DFT results

Formula; Case; Method; Remark; Quadrupole coupling C_Q of ⁶⁷Zn [MHz]; Field-gradient asymmetry η
InGaZnO4 (amorphous); "Zn atom (with a share of the trapped electrons; neighbours O at 1.99, 2.02 and 2.03 Å; nearest metal In at 2.55 Å; 5.51 Å from the defect) at interstitial H (charge -1; as a hydroxyl; nearest metals Zn at 2.5 Å, Ga at 2.6 Å, Ga at 2.6 Å, Zn at 2.7 Å and In at 3.0 Å)"; DFT (r2SCAN); "such values missed their lab check; a learned potential made the glass; it may ionize in a larger cell; metals trap two of the electrons, and in HSE06 such forms are almost never as stable as charge +1; includes a lasting rearrangement of the glass"; -12.1; 0.32